Simulation summary

formula & space group & method & Ac 6d contribution to N(E$_{F}$) in states per eV per Ac atom & Ac 5f contribution to N(E$_{F}$) in states per eV per Ac atom & Zn 3d contribution to N(E$_{F}$) in states per eV per Zn atom & In 5s contribution to N(E$_{F}$) in states per eV per In atom & In 5p contribution to N(E$_{F}$) in states per eV per In atom \\
\hline
AcMgZn$_{2}$In & I$\bar{4}$m2 & r2SCAN & 1.23 & 0.12 & 0.013 & 0.018 & 0.38 \\